Crystal	Space group	Case	Functional	Remark	Result
C9H5N	P-1	+0.75% biaxial strain in the (001) plane	HSE06+D3(BJ)	-	calculated VBM–CBM gap 3.8 eV
FeZrF₆	P4/mmm, no. 123	P4/mmm order with 67% unlike pairs	r²SCAN	doubtful: the cells may be in different spin or electronic states, so their differences needn't come from the stated change	energy relative to the ordered Fm3̄m structure 10.95 meV/atom
ErPdO2	R-3m	-	HSE	-	largest atomic spin magnetic moment 2.946 μ_B
W₄Ta₃Mo₉	Pm3̄m, no. 221	+0.8% biaxial strain in the (110) plane	r²SCAN	-	calculated density 13.69 g/cm³; mean nearest-neighbour (NN) spacing 2.744 angstrom; minimum first-shell coordination distance d_min of Mo 2.735 angstrom; distance from Mo to its farthest first-shell neighbor 2.794 angstrom; out-of-plane strain ε⊥ for the (110) orientation -0.774 %